DFT (PBE) gives LaCo3Sn7 (space group R-3c) a largest single-site spin moment (m_max) of 0.000 Bohr magnetons. DFT (PBEsol) predicts that AlGaNAs (space group Pmm2) has a lowest q = 0 optical phonon frequency ν_opt (minus sign if imaginary) of 117.9 cm^-1.